We ran LDA on In2PSb (R3m) and found that its elastic constant C44 is 22.88 GPa, its Poisson's ratio (Hill average) is 0.303, its Vickers hardness (empirical estimate) is 3.796 GPa, its longitudinal speed of sound in a polycrystal is 4.041 km/s, its transverse speed of sound in a polycrystal is 2.149 km/s and its elastic Debye temperature is 232.3 K.
We ran MACE-MPA-0+D3(BJ) (machine-learned potential) on LiSc2BiO6 (#146) and found that its elastic constant C44 is 52.90 GPa, its Poisson's ratio (Hill average) is 0.292, its longitudinal speed of sound in a polycrystal is 5.899 km/s, its transverse speed of sound in a polycrystal is 3.198 km/s and its elastic Debye temperature is 460.3 K.
When SrS2 (#140) is calculated with PET-OMAD-S (machine-learned potential), the elastic constant C44 is 29.70 GPa, the Poisson's ratio (Hill average) is 0.258, the longitudinal speed of sound in a polycrystal is 4.989 km/s, the transverse speed of sound in a polycrystal is 2.850 km/s and the elastic Debye temperature is 331.4 K.
We ran SevenNet-0 (machine-learned potential) on Nb3Mn2Pd (#123) and found that its elastic constant C44 is 57.55 GPa, its Poisson's ratio (Hill average) is 0.382, its longitudinal speed of sound in a polycrystal is 5.588 km/s, its transverse speed of sound in a polycrystal is 2.441 km/s and its elastic Debye temperature is 330.1 K.
When Cd2Hg2STe3 (#156) is calculated with PBEsol, the elastic constant C44 is 11.26 GPa, the Poisson's ratio (Hill average) is 0.365, the longitudinal speed of sound in a polycrystal is 3.004 km/s, the transverse speed of sound in a polycrystal is 1.384 km/s and the elastic Debye temperature is 146.3 K.
When BaWS4 (#88) is calculated with PET-MAD-S 1.6 (machine-learned potential), the elastic constant C44 is 12.48 GPa, the Poisson's ratio (Hill average) is 0.366, the longitudinal speed of sound in a polycrystal is 3.266 km/s, the transverse speed of sound in a polycrystal is 1.501 km/s and the elastic Debye temperature is 164.6 K.
We ran Stillinger-Weber (force field) on Zn3Hg3Se5Te (#156) and found that its elastic constant C44 is 18.27 GPa, its Poisson's ratio (Hill average) is 0.337, its longitudinal speed of sound in a polycrystal is 3.551 km/s, its transverse speed of sound in a polycrystal is 1.760 km/s and its elastic Debye temperature is 198.4 K.
We ran SOGGA on In4P2BiSb (#156) and found that its elastic constant C44 is 14.88 GPa, its Poisson's ratio (Hill average) is 0.324, its longitudinal speed of sound in a polycrystal is 3.617 km/s, its transverse speed of sound in a polycrystal is 1.846 km/s and its elastic Debye temperature is 197.9 K.
When In2GaSb3 (#156) is calculated with MACE-MPA-0 (machine-learned potential), the elastic constant C44 is 16.64 GPa, the Poisson's ratio (Hill average) is 0.304, the Vickers hardness (empirical estimate) is 2.938 GPa, the longitudinal speed of sound in a polycrystal is 3.576 km/s, the transverse speed of sound in a polycrystal is 1.897 km/s and the elastic Debye temperature is 194.8 K.
When Hg2SnPbP4 (#82) is calculated with PBEsol, the elastic constant C44 is 37.44 GPa, the Poisson's ratio (Hill average) is 0.308, the longitudinal speed of sound in a polycrystal is 3.788 km/s, the transverse speed of sound in a polycrystal is 1.997 km/s and the elastic Debye temperature is 225.1 K.
We ran PET-OMat-S (machine-learned potential) on Ga4P2AsSb (P3m1) and found that its elastic constant C44 is 29.45 GPa, its Poisson's ratio (Hill average) is 0.261, its Vickers hardness (empirical estimate) is 5.090 GPa, its longitudinal speed of sound in a polycrystal is 4.711 km/s, its transverse speed of sound in a polycrystal is 2.680 km/s and its elastic Debye temperature is 308.5 K.
When MgCdZn4O6 (#156) is calculated with PET-OMAD-S (machine-learned potential), the elastic constant C44 is 28.43 GPa, the Poisson's ratio (Hill average) is 0.380, the longitudinal speed of sound in a polycrystal is 5.646 km/s, the transverse speed of sound in a polycrystal is 2.487 km/s and the elastic Debye temperature is 360.4 K.
When Al4TeSeS2 (#160) is calculated with PET-MAD-S 1.6+D3(BJ) (machine-learned potential), the elastic constant C44 is 8.58 GPa and the Poisson's ratio (Hill average) is 0.240.
When KGaH (#166) is calculated with PBEsol, the elastic constant C44 is 10.06 GPa, the Poisson's ratio (Hill average) is 0.216, the longitudinal speed of sound in a polycrystal is 3.743 km/s, the transverse speed of sound in a polycrystal is 2.253 km/s and the elastic Debye temperature is 268.4 K.
We ran Stillinger-Weber (force field) on Hg3Zn4S7 (#119) and found that its elastic constant C44 is 20.21 GPa, its Poisson's ratio (Hill average) is 0.370, its longitudinal speed of sound in a polycrystal is 4.261 km/s, its transverse speed of sound in a polycrystal is 1.933 km/s and its elastic Debye temperature is 231.8 K.
We ran r2SCAN on Heusler Rh2CuSn (#225) and found that its elastic constant C44 is 108.8 GPa, its Poisson's ratio (Hill average) is 0.337, its longitudinal speed of sound in a polycrystal is 5.189 km/s, its transverse speed of sound in a polycrystal is 2.572 km/s and its elastic Debye temperature is 351.4 K.
We ran PET-OMat-S (machine-learned potential) on CuAgSn (#129) and found that its elastic constant C44 is 3.87 GPa, its Poisson's ratio (Hill average) is 0.418, its longitudinal speed of sound in a polycrystal is 3.235 km/s, its transverse speed of sound in a polycrystal is 1.216 km/s and its elastic Debye temperature is 150.7 K.
When Mg2CdZnO4 (P-4m2) is calculated with PET-OMat-S+D3(BJ) (machine-learned potential), the elastic constant C44 is 50.92 GPa, the Poisson's ratio (Hill average) is 0.363, the longitudinal speed of sound in a polycrystal is 5.946 km/s, the transverse speed of sound in a polycrystal is 2.756 km/s and the elastic Debye temperature is 392.7 K.
When PbVO2H (#123) is calculated with SOGGA (remark: not the ground state; doubtful), the elastic constant C44 is 55.18 GPa, the Poisson's ratio (Hill average) is 0.283, the longitudinal speed of sound in a polycrystal is 4.968 km/s, the transverse speed of sound in a polycrystal is 2.734 km/s and the elastic Debye temperature is 405.2 K.
When ScHfRuFe (#216) is calculated with HSE06, the elastic constant C44 is 83.45 GPa, the Poisson's ratio (Hill average) is 0.255, the longitudinal speed of sound in a polycrystal is 5.467 km/s, the transverse speed of sound in a polycrystal is 3.136 km/s and the elastic Debye temperature is 412.9 K.
When Ca2PtNiGe2 (P-4m2) is calculated with PET-OMat-S (machine-learned potential), the elastic constant C44 is 32.44 GPa, the Poisson's ratio (Hill average) is 0.313, the longitudinal speed of sound in a polycrystal is 3.727 km/s, the transverse speed of sound in a polycrystal is 1.945 km/s and the elastic Debye temperature is 236.6 K.
When stannite Ag2CdGeSe4 (#121) is calculated with PET-MAD-S 1.6+D3(BJ) (machine-learned potential), the elastic constant C44 is 16.27 GPa, the highest zone-centre vibration of the computed cell is 266.3 cm⁻¹, the Poisson's ratio (Hill average) is 0.391, the longitudinal speed of sound in a polycrystal is 3.460 km/s, the transverse speed of sound in a polycrystal is 1.466 km/s and the elastic Debye temperature is 166.7 K.
We ran PET-OMAD-S (machine-learned potential) on Sc2InAl2N5 (#160) and found that its elastic constant C44 is 117.5 GPa, its Poisson's ratio (Hill average) is 0.239, its longitudinal speed of sound in a polycrystal is 8.673 km/s, its transverse speed of sound in a polycrystal is 5.082 km/s and its elastic Debye temperature is 771.3 K.
We ran GFN1-xTB (tight binding) on Ga2Al2BP5 (#160) and found that its elastic constant C44 is 37.12 GPa, its Poisson's ratio (Hill average) is 0.293, its Vickers hardness (empirical estimate) is 5.844 GPa, its longitudinal speed of sound in a polycrystal is 6.660 km/s, its transverse speed of sound in a polycrystal is 3.602 km/s and its elastic Debye temperature is 441.0 K.
When BaCaF2 (#166) is calculated with LDA, the elastic constant C44 is 20.82 GPa, the Poisson's ratio (Hill average) is 0.339, the longitudinal speed of sound in a polycrystal is 4.654 km/s, the transverse speed of sound in a polycrystal is 2.295 km/s and the elastic Debye temperature is 265.2 K.
We ran PET-OMat-S (machine-learned potential) on Ga2Al2PSb3 (#160) and found that its elastic constant C44 is 26.56 GPa, its Poisson's ratio (Hill average) is 0.259, its Vickers hardness (empirical estimate) is 4.441 GPa, its longitudinal speed of sound in a polycrystal is 4.536 km/s, its transverse speed of sound in a polycrystal is 2.586 km/s and its elastic Debye temperature is 282.4 K.
We ran MACE-MPA-0 (machine-learned potential) on YRu2AsSi (#107) and found that its elastic constant C44 is 52.68 GPa, its Poisson's ratio (Hill average) is 0.280, its longitudinal speed of sound in a polycrystal is 5.425 km/s, its transverse speed of sound in a polycrystal is 2.999 km/s and its elastic Debye temperature is 384.5 K.
When VMo3 (#225) is calculated with PBEsol, the elastic constant C44 is 90.28 GPa, the Poisson's ratio (Hill average) is 0.314, the longitudinal speed of sound in a polycrystal is 6.567 km/s, the transverse speed of sound in a polycrystal is 3.421 km/s and the elastic Debye temperature is 465.6 K.
When Ta5NbCN2 (#156) is calculated with PET-OMat-S (machine-learned potential), the elastic constant C44 is 83.52 GPa, the Poisson's ratio (Hill average) is 0.326, the longitudinal speed of sound in a polycrystal is 5.149 km/s, the transverse speed of sound in a polycrystal is 2.616 km/s and the elastic Debye temperature is 364.6 K.
We ran MACE-MPA-0 (machine-learned potential) on HfTaAg (#129) and found that its elastic constant C44 is 64.57 GPa, its Poisson's ratio (Hill average) is 0.345, its longitudinal speed of sound in a polycrystal is 3.652 km/s, its transverse speed of sound in a polycrystal is 1.775 km/s and its elastic Debye temperature is 222.2 K.
We ran SevenNet-0+D3(BJ) (machine-learned potential) on Ga4Se3S (P63mc) and found that its elastic constant C44 is 6.77 GPa and its Poisson's ratio (Hill average) is 0.282.
We ran PET-MAD-S 1.6 (machine-learned potential) on Hf4Ga2CN (#164) and found that its elastic constant C44 is 117.0 GPa, its Poisson's ratio (Hill average) is 0.200, its longitudinal speed of sound in a polycrystal is 5.057 km/s, its transverse speed of sound in a polycrystal is 3.095 km/s and its elastic Debye temperature is 405.3 K.